Computed values

DFT (PBEsol) predicts that a neutral Ta vacancy (next to 10 Co, 3 Ni and 3 Ta) in Ta2MoCo8Ni [P3m1, No. 156] (supercell of 36 atoms) has a density of states within about 0.4 eV of the Fermi level of 1.357 states/eV per atom, a spin polarisation near the Fermi level of -24.56 %, a net spin moment of the cell of 18.33 μB and a largest spin moment on one atom of 1.598 μB.

HSE12s predicts that Heusler NbCo2Al [Fm-3m, No. 225] has a calculated band gap of 0.00 eV.

PET-OMat-S (machine-learned potential) predicts that a neutral Ga vacancy in LaGaSe2 [C2, No. 5] (32-atom simulation cell, with respect to the elemental phases) has a formation energy of 0.28 eV.

HSE06 hybrid DFT gives a Sr atom occupying a K lattice site (site 2 of 2) in K2NaSbCl6 [R3, No. 146] (1-in-8 replacement) (remark: doubtful: a missing or small moment may come from starting with too little spin, or none) a calculated widest gap near the Fermi level of 4.008 eV and a calculated gap between filled and empty levels of 0.000 eV.

HSE06 hybrid DFT gives a neutral Se antisite on the Ge site (site 5 of 5) in SnGe5Se3Te3 [Cm, No. 8] (supercell of 36 atoms) a calculated gap between filled and empty levels of 0.000 eV.

DFT (PBEsol) predicts that the LaScO3(11-20) surface [P-6m2, No. 187] (slab thickness = 14.8 Å) has a surface energy of 1.67 J/m2.

r2SCAN meta-GGA gives a Ni atom occupying a Mn lattice site in θ-MnN (1-in-16 replacement) a density of states within about 0.4 eV of the Fermi level of 0.291 states/eV per atom, a spin polarisation near the Fermi level of 2.72 % and a largest spin moment on one atom of 3.478 μB.

r2SCAN meta-GGA gives the (001) surface of ScAlN2 [P4/nmm] (8.4 Å film) a surface energy of 1.07 J/m2.

r2SCAN meta-GGA predicts that TiRuRhIn [F-43m] has a density of states within about 0.2 eV of the Fermi level of 0.136 states/eV per atom.

HSE06 hybrid DFT gives a neutral Pt antisite on the Sn site in MgPt6Sn [P4/mmm, No. 123] (32-atom simulation cell, with respect to the elemental phases) (remark: doubtful: it includes the strain energy of another functional's geometry) a formation energy of 2.73 eV.

HSE06 hybrid DFT gives Cs2KCrBr6 [Fm-3m, No. 225] a lattice constant a of 11.35 Å, a density of 3.801 g/cm³, a mean distance to the nearest neighbour of 2.883 Å and a shortest distance between two atoms of 2.518 Å.

HISS+SOC predicts that the LiSbS(010) surface [P2_1/m, No. 11] (slab thickness = 15.2 Å) has a calculated band gap of 0.00 eV.

r2SCAN meta-GGA predicts that a Nb atom occupying a Ta lattice site (site 1 of 2) in K2NaTa3O9 [P-3m1, No. 164] (1-in-6 replacement) has a lattice constant a of 5.626 Å.

r2SCAN meta-GGA gives Sr3AlGaAs4 [C2, No. 5] a volume of 27.1 Å³/atom.

AM05 predicts that a neutral Cs vacancy (site 1 of 2) in Cs3As2Cl9 [P-3m1] (28-atom cell, from the pure elements) (remark: doubtful: it includes the strain energy of another functional's geometry) has a formation energy of 5.46 eV.

DFT (PBEsol) gives Ca2PoTe [P4/mmm, No. 123] an elastic Debye temperature of 217.6 K.